Computed values

When an O atom (bonded to 1 In, 1 Ga and 1 Zn at 1.86 to 2.19 Å) in a-InGaZnO (In:Ga:Zn = 3:1:1) (defect-free, quenched sample 8) is calculated with HSE06 on r2SCAN geometries (remark: such values missed their lab check; a learned potential made the glass), the ¹⁷O quadrupolar coupling constant C_Q is 5.11 MHz. When an O atom (bonded to 3 Ga; 3.84 Å from the defect) at interstitial H (charge +1; as a hydroxyl; nearest metals Ga at 2.4 Å, Ga at 2.4 Å, Ga at 2.8 Å, Ga at 3.0 Å and Ga at 3.3 Å) in glassy Ga<sub>2</sub>O<sub>3</sub> is calculated with LAK on r2SCAN geometries (remark: such values missed their lab check; a learned potential made the glass), the ¹⁷O quadrupolar coupling constant C_Q is 5.13 MHz.